First-principles data

C₁₂H₁₄N₂O₂Se₄ (#14) by HSE06+D3 => theoretical minimum direct band gap 1.851 eV